Calculated properties

formula & system & method & remark & Al 2p3/2 binding energy (referenced to the vacuum level of the adsorbate-free surface, calibrated to one measured line) [eV] \\
\hline
clean (10-10)-oriented AlN surface & surface Al atom (bonded to 3 N, and to Cl of the adsorbate; level with the adsorbate-free surface's top heavy atom; Al-N 1.79 to 1.90 Å, Al-adsorbate Cl 2.26 Å; one of 2 alike) beside the adsorbed product of the step TiCl4 → TiCl3* + Cl*, coverage = 1.08/nm2 & HSE06 ΔSCF on r2SCAN+rVV10 geometries & its lab check passed, but had no case like this; its calibration, in a metal, may not carry over; the product may have lower forms & 77.80 \\